[DFT (LDA)] PdAuIn (R-3m, rhombohedral), (11-20) facet, 8.8 Å slab: density of states within about 0.2 eV of the Fermi level = 0.352 states/eV per atom